compound	symmetry	method	density [g/cm³]	energy above competing phases [meV/atom]	cohesive energy [eV/atom]	states at Fermi level [per eV per atom]
MgFe3Ni3P4	P-6m2	r²SCAN	6.24	13	4.42	0.57